- L12 Sn3La: revPBE formation energy -0.50 eV per atom [lab value: formation enthalpy = -253 kJ/mol (AuCu3 type, 298 K, calorimetry)]
- cubic CsGeBr3, using the CsCdBr3 cell parameters: HSE06@PBE calculated minimum direct band gap 0.860 eV